With SevenNet-l3i5+D3(BJ) (machine-learned potential), we obtain for Sr2AlNbO6 (P4/mmm) (+2% uniaxial strain along [001], other dimensions held) an E_strain of 3.541 meV per atom and a uniaxial stress (+ tensile, − compressive) of 4.543 GPa. Calculations on Sc2Ga4AlInO12 (C2) (-2% uniaxial strain along [100]) with DFT-r2SCAN yield an E_strain of 2.622 meV per atom and a uniaxial stress (+ tensile, − compressive) of -3.444 GPa. With PET-OMat-S (machine-learned potential), we obtain for Al4NP2Sb (Amm2) (+1.5% shear strain between [010] and [001]) an E_strain of 0.767 meV per atom and a σ_shear of 0.792 GPa. Calculations on Te2Se (R3m) (-2.4% biaxial strain in the (0001) plane) with PET-OMat-S+D3(BJ) (machine-learned potential) yield an E_strain of 8.657 meV per atom and an average in-plane stress (σ_xx + σ_yy)/2 (tensile > 0) of -1.984 GPa. With PET-MAD-S 1.6 (machine-learned potential), we obtain for BaAgN (C2/c) (+1.2% uniaxial strain along [010]) an E_strain of 0.552 meV per atom and a uniaxial stress (+ tensile, − compressive) of 0.686 GPa. With rigid-ion Morse (force field), we obtain for LN-type ZnSnO3 (+1.2% uniaxial strain along [1-100]) an E_strain of 1.205 meV per atom and a uniaxial stress (+ tensile, − compressive) of 2.941 GPa. Calculations on Fe3Co3Ni (I4mm) (+1.2% biaxial strain in the (110) plane) with SevenNet-l3i5 (machine-learned potential) (remark: doubtful: it relaxed to a cell whose proportions differ from the given one's by over 8%) yield an E_strain of 3.396 meV per atom and an average in-plane stress (σ_xx + σ_yy)/2 (tensile > 0) of 3.871 GPa. Calculations on RhNiAgIn3 (Amm2) (-2% biaxial strain in the (001) plane) with SevenNet-0 (machine-learned potential) yield an E_strain of 5.623 meV per atom and an average in-plane stress (σ_xx + σ_yy)/2 (tensile > 0) of -2.656 GPa. With DFT-PBEsol, we obtain for PbGe4SiN8 (I-4) (-1.6% uniaxial strain along [001]) an E_strain of 1.296 meV per atom and a uniaxial stress (+ tensile, − compressive) of -1.957 GPa. Calculations on ordered Hf0.5Zr0.5SeTe (P-3m1) (+0.5% biaxial strain in the (0001) plane) with r2SCAN+D3(BJ) yield an E_strain of 0.350 meV per atom and an average in-plane stress (σ_xx + σ_yy)/2 (tensile > 0) of 0.516 GPa. With mBEEF, we obtain for rock-salt BaS (+2.4% biaxial strain in the (111) plane) an E_strain of 8.150 meV per atom and an average in-plane stress (σ_xx + σ_yy)/2 (tensile > 0) of 1.690 GPa. Calculations on B2Al2NP3 (P3m1) (+1% uniaxial strain along [11-20], other dimensions held) with DFT-r2SCAN yield an E_strain of 1.019 meV per atom and a uniaxial stress (+ tensile, − compressive) of 2.615 GPa.